Computed values

compound	space group	system	theory	remark	result
CaRhN	#131	-	r2SCAN-L	doubtful	reflectance (589 nm) 52.28 %; index of refraction at 589 nm 1.296; extinction coefficient κ (λ = 589 nm) 2.365
ordered SnS0.2Te0.8	#166	(10-10) biaxial strain, ε = +2%	r2SCAN meta-GGA	-	relative change in the (10-10) interplanar spacing -1.714 %
In2GaAlP4	#160	(0001) biaxial strain, ε = -0.8%	PET-OMAD-S (machine-learned potential)	-	volume per atom 22.5 Å³/atom
ScAgGa	#187	-	OFR2	-	formation enthalpy -0.47 eV atom⁻¹
Cd2MgWO6	P21/c	-	SevenNet-l3i5 (machine-learned potential)	-	isotropic shear modulus μ (Hill approximation) 58.89 GPa; VRH-averaged elastic modulus E 154.1 GPa; highest Gamma-point phonon wavenumber of the calculated cell 758.0 cm-1; Poisson's ratio (Hill) 0.308; longitudinal wave velocity of the polycrystalline aggregate 5.390 km s⁻¹; transverse wave speed cT in a polycrystalline solid 2.839 km s⁻¹
Na2Li2SeTe	#99	-	rSCAN	-	calculated lowest direct band-gap energy E_dir 2.624 eV
Pt4CuAl5	#123	-	r2SCAN meta-GGA	-	volume per atom 14.2 Å³/atom
ScIn3S6	R-3	+1% biaxial strain in the (10-10) plane	DFT (PBEsol)	-	CBM effective mass 0.14 m_0